DFT results

r2SCAN predicts that Mn3Ni4Sb3 (space group P3m1) has a magnetic moment of 1.3 μ_B/atom.

r2SCAN predicts that rhombohedral LaOF has a clamped-ion permittivity ε$_{∞}$ computed with the r2SCAN functional of 3.42.

r2SCAN gives Sn$_{3}$SrS$_{4}$ (space group #8) a volume per atom of 26 Å3/atom.

r2SCAN gives WMoO6 (space group Pnma) a volume per atom of 14 Å3/atom.

G0W0 from r2SCAN predicts that MgSnI4 (space group P-3m1) has a one-shot GW band gap of 3.14 eV.

r2SCAN gives NiLaGe$_{2}$ (space group #63) a magnetic moment of 0.0 μ_B/atom.

PBEsol predicts that Si: the Si(001) surface with 1 As, 1 P and 4 H added, structure 19a564 has an energy relative to the starting structure of -0.64 eV.

HSE06 gives LuCsO$_{2}$ (space group #11) a calculated direct band gap of 3.30 eV.